Compound; Space group; System; Theory; Substitutional energy [eV]
HfSn₂S₂Se₄; P3m1; Cl(S) defect (next to 3 Hf), sublattice concentration 1/8; PET-OMat-S+D3(BJ) (machine-learned potential); -0.23